First-principles data

ωB97X-D3(BJ) predicts that an intermediate of the gas-phase ligand exchange Ta((CH3)3CN)(N(CH3)2)3 + BCl3 → Ta((CH3)3CN)(N(CH3)2)2Cl + BCl2N(CH3)2 (singlet, with both the old and the new bonds) has a distance between the Ta and N atoms whose bond is broken in the reaction of 2.32 Å, a Ta–N Mayer BO (bond cleaved in the reaction) of 0.36, a distance between the B and Cl atoms whose bond is broken in the reaction of 1.89 Å, a B–Cl Mayer BO (bond cleaved in the reaction) of 0.98, a d(Ta–Cl) for the bond formed by the reaction of 2.76 Å and a bond order (Mayer) of the Ta–Cl bond formed on going from reactants to products of 0.33.
HSE06 ΔSCF predicts that an O atom (bonded to 1 H at 0.97 Å, 1 Si at 1.70 Å and 1 Ga at 1.94 Å; bonded to the added H; 1.1 Å into the amorphous SiO2 from the interface at the Ga face (0001) of GaN) at an O vacancy with added H (charge +3; 1.6 Å into the amorphous SiO2 from the interface at the Ga face (0001) of GaN) in a stack of SiO2 on polar GaN surfaces (remark: atoms' shifts narrowly missed their lab check; one small model of the interface; atoms move off their sites; the passivant doesn't stay bonded at the defect) has an EB(O 1s, with defect) − EB(O 1s, same atom without defect) of 4.64 eV.